formula	space group	case	functional	remark	paramagnetic DMFT band gap [eV]	largest long-lived local moment along one axis in paramagnetic DMFT [μB]	largest DMFT instantaneous on-site magnetic moment (z component) [μB]
perovskite O3TbV	Pnma, no. 62	double counting: following, kelvin: 600	PBEsol+DMFT at 600 K, paramagnetic	4f levels left out; 4f moments left out	0.9	1.92	2.14